{"formula": "YLu₃Co₄C₄", "sg": "I-42m", "xc": "MACE-MPA-0 (machine-learned potential)", "volume per atom [Å³ per atom]": 14.4}
{"formula": "MgHgS₂", "sg": "C2/m", "xc": "r2SCAN0", "theoretical energy gap [eV]": 3.51}
{"formula": "ReFe₂In", "sg": "Fm-3m", "xc": "LDA", "Debye temperature derived from elastic moduli [K]": 238.3}
{"formula": "YAgS₂", "sg": "P-3m1", "xc": "LDA", "C13 [GPa]": 55.67, "C33 [GPa]": 155.8, "C44 [GPa]": 10.42, "Poisson's ratio (Voigt–Reuss–Hill average)": 0.376}
{"formula": "Na₂SrGeBr₆", "sg": "R3", "case": "lattice parameters set to Na₂SrSnBr₆ values", "xc": "r²SCAN", "remark": "without LO-TO splitting", "ω_max(Γ) [cm⁻¹]": 160}
{"formula": "V₄CrMn", "sg": "P4/mmm", "xc": "r2SCAN+rVV10", "average DOS within approximately ±0.2 eV of the Fermi level [states/eV per atom]": 0.825}
{"formula": "Nb₃AsP₂", "sg": "P-6m2", "xc": "GGA-PBEsol", "K_0 [GPa]": 191}
{"formula": "Sr₃Tl₂As₄", "sg": "C2/m", "xc": "HSE", "average DOS within approximately ±0.2 eV of the Fermi level [states/eV per atom]": 0.067}